When a H_i center in ZB GaAs (charge +1, atom: As with 1 H at 1.53 Å and 3 Ga at 2.47 Å, 1.5 Å from the defect) is calculated with r²SCAN, the Bader charge of As (ground state) is -0.22 e and the change in the Bader charge of As (from the perfect crystal) is 0.45 e.